DFT results

tetragonal Ti₂RbCP [P4mm] by DFT-PBEsol => V/N 22.6 Å3/atom
orthorhombic AlB₂N₃ [Cmc2₁] by DFT-r2SCAN => d_max from Al to its first coordination shell 1.859 angstrom
orthorhombic GaPt₂Sb [Pmn2₁], under biaxial strain of +1.2% in the (001) plane by WC => V/N 18.1 Å3/atom
defect chalcopyrite Al₂CdTe₄, uniaxially strained by +1% along [100] by DFT-PBE => calculated direct gap E_g,dir 1.574 eV
tetragonal Ag₂Sc [I4/mmm], uniaxially strained by +0.5% along [110] by DFT-PBE => V/N 19.1 Å3/atom
ordered GeS₀.₅Se₀.₅, atomically thin sheet by DFT-PBEsol => formation energy per atom -0.20 eV per atom
GeSb2Te4, sheet by DFT-PBEsol (remark: doubtful) => ionization energy 4.56 eV
monoclinic WNbSi₄ [C2/m] by PET-OMAD-S (machine-learned potential) => wavenumber of the lowest-lying optical phonon at the Brillouin zone centre (negative if imaginary) 166.7 cm^-1
SrCuSb [P63/mmc] by DFT-PBEsol => density of states within about 0.2 eV of the Fermi energy 0.087 states/eV per atom
tetragonal Hf₂GeSiS₂ [P4̄m2] by DFT-PBEsol => wavenumber of the lowest-lying optical phonon at the Brillouin zone centre (negative if imaginary) 97.79 cm^-1
rhombohedral Pb₂Rh₃Te₂ [R3̄m] by DFT-r2SCAN => volumetric mass density 10.52 g cm⁻³, average nearest-neighbor distance 2.698 angstrom, lattice parameter along the a axis 5.839 angstrom, unit-cell edge length c 15.69 angstrom, average distance from the Te site to its 3 nearest neighbors 2.571 angstrom
NaPF4 [Cmcm] by DFT-r2SCAN => electron effective mass 1.39 m0
rhombohedral Al₃InP₂As₂ [R3m], pressurized to 2 GPa by DFT-PBEsol => lattice parameter along the a axis 3.981 angstrom, unit-cell edge length c 77.95 angstrom, volumetric mass density 3.795 g cm⁻³, average nearest-neighbor distance 2.397 angstrom, minimum first-shell coordination distance d_min of In 2.481 angstrom, d_max from In to its first coordination shell 2.601 angstrom
orthorhombic NiFeB₂ [Pmc2₁] by DFT-r2SCAN (remark: doubtful) => density of states within about 0.2 eV of the Fermi energy 0.162 states/eV per atom
orthorhombic Al₈EuBa [Cmmm] by PET-OMat-S (machine-learned potential) => formation energy per atom -0.26 eV per atom
GaIn3As2Sb2 [P3m1] by PBEsol0 => calculated band gap E_g 0.00 eV